DFT results

DFT-r2SCAN predicts that CdSrSi2O6 in C2/c, no. 15 has an E_f of -2.80 eV per atom.
DFT-r2SCAN predicts that Li5Cu(CN)6 in P31m has an E_f of -0.27 eV per atom.
DFT-r2SCAN gives TcMn6Ir6 in I4/mmm a largest atomic magnetic moment of 3.61 μ_B, a magnetization of 0.00 T, an absolute value of the spin polarization at E_F of 0.0 % and an E(lowest non-FM order) − E(FM) of -364.9 meV per magnetic atom.
DFT-r2SCAN predicts that ReTaY2N6 in C2, no. 5 has a volume of 15.4 Å³/atom.